Calculated properties

crystal & space group & system & lab value & method & remark & highest Γ-point phonon frequency [cm⁻¹] \\
\hline
CoNiO3 & R-3 & - & - & CHGNet 0.3.0 (machine-learned potential) & without LO-TO splitting & 483 \\
PbCdBr2I2 & C2/m & +1.12% shear strain between [010] and [001] & - & rVV10 & without LO-TO splitting & 129 \\
AlAs3Ga3Sb & R3m & - & - & GGA-PBEsol & without LO-TO splitting & 336 \\
CuPtW & P-6m2 & - & - & PET-OMAD-S (machine-learned potential) & without LO-TO splitting & 266 \\
Nb4Mn & I4/m & - & - & HSE & without LO-TO splitting & 251 \\
Ge4SiSn3 & Cm & external pressure of 1 GPa & - & GGA-PBEsol & without LO-TO splitting & 338 \\
Hg2Mg2P4Sr3 & P-3m1 & - & - & HSE & without LO-TO splitting & 329 \\
Al2As2InN & Cm & external pressure of 12 GPa & - & GGA-PBEsol & without LO-TO splitting & 704 \\
As4Be2GeSn & I-4 & - & - & HSE & without LO-TO splitting & 554 \\
GaSb4Y2 & P-4m2 & - & - & GGA-PBEsol & without LO-TO splitting & 193 \\
Al2Cu2NbPd2Ti & P-4m2 & - & - & PET-MAD-S 1.6 (machine-learned potential) & without LO-TO splitting & 315 \\
AgAsY & P6_3/mmc & - & - & GGA-PBEsol & without LO-TO splitting & 217 \\
BGa5Sb6 & Pmm2 & - & - & r²SCAN & without LO-TO splitting & 518 \\
BaGaInPd & R3m & - & - & HSE & without LO-TO splitting & 165 \\
HfO2 (hafnium(IV) oxide) & Pa-3 & - & HfO2 (monoclinic, P21/c): highest zone-centre phonon = 774 cm⁻¹ (highest Raman-active mode, Raman spectroscopy) & GGA-PBEsol & without LO-TO splitting & 686 \\
γ′-Ni3Al & Pm-3m & +1.6% biaxial strain in the (001) plane & - & HSE & without LO-TO splitting & 332 \\